CdHfO2Se [#123] | DFT-PBEsol | calculated band gap 0.00 eV
B2 MgAg [Pm-3m], at 12 GPa | SCAN | calculated band gap 0.00 eV; vs experiment: MgAg (Pm-3m) at ambient pressure: band gap 0 eV (metallic, no gap)
ordered Ge1.5Si1.5C [#25] | GFN1-xTB (tight binding) | calculated band gap 0.00 eV
AlB3As4 [Imm2] | PBE0@PBE | calculated band gap 1.13 eV
Ga2Al2Se3S [#156], at 1.5 GPa | HSE06@PBE | calculated band gap 1.54 eV
CuBiO2 [#99] | vdW-DF2 | calculated band gap 0.00 eV
LaLuAl2O6 [#121] | DFT-HSE06 | calculated band gap 5.37 eV
YGaN2 [#156] | GW (G0W0 from PBEsol) | calculated band gap 1.50 eV
TiVO4 [#119], constrained to the TiNbO4 lattice | PW91 | calculated band gap 0.00 eV
Mg3S2Se [#164], +2% biaxial strain parallel to (11-20), zero out-of-plane strain | GW (G0W0 from PBE) | calculated band gap 3.04 eV
D023 HfAl3 [#139], [001] axis strained uniaxially by +2% | DFT (LDA) | calculated band gap 0.00 eV; vs experiment: unstrained HfAl3 (I4/mmm): band gap 0 eV (metallic, no gap)
Bi4PO4Br [#12] | DFT-HSE06 | calculated band gap 0.86 eV